Computed values

According to HSE06 ΔSCF on r2SCAN geometries, an Al self-interstitial (Al_i) in aluminum nitride (charge +3, atom: N with 5 Al at 1.87 to 2.15 Å, 2.1 Å from the defect) (remark: such values missed their lab check) has a binding-energy shift of the N 1s photoemission peak from its position in the defect-free material of 2.32 eV.

According to LC-ωPBE-D3(BJ)/SMD//B3LYP-D4 with no outer waters, the aqueous conversion of [MoO2(C3H4O3)(OH)(H2O)]⁻ (distorted octahedral, singlet, ligand bound by 1 alcohol O and 1 carboxyl O) to [MoO2(C3H5O3)(OH)2]⁻ (octahedral, singlet, ligand bound by 1 alcohol OH and 1 carboxyl O, protonated at coordinated alcohol O) (balanced by liquid water; ligand, in any protonation state: L-lactate) (remark: not checked against measurements) has a standard Gibbs energy change (ΔG°, 25 °C) of 27.9 kJ/mol.

According to r2SCAN+rVV10, the etch step *AlH + *H → AlH2(g) (the Al is an adatom, and takes H from the terrace) on Al(111) with 3.6 H/nm² on the terrace (1.10 nm² surface cell) (remark: not checked against measurements) has an energy barrier from the start of the reaction path of 0.14 eV and an activation energy of the reverse reaction, measured from the adsorbed products of 0.81 eV.

According to r2SCAN ΔSCF on r2SCAN+rVV10 geometries, a C atom (bonded to 3 H and C; one of 2 alike) of gaseous isopropanol (iPrOH) (free molecule) has a binding energy Eb of the carbon 1s level with respect to the vacuum level on a scale anchored to one measured peak of 290.56 eV, a C 1s core-level shift with respect to C bound to 4 H atoms in gaseous CH4 of -0.28 eV, an initial-state part of BE(C 1s) − BE(1s of C bonded to 4 H in CH4 gas) of 0.18 eV and a screening term in ΔEB(C 1s) relative to C bound to 4 H in CH4(g) of -0.46 eV.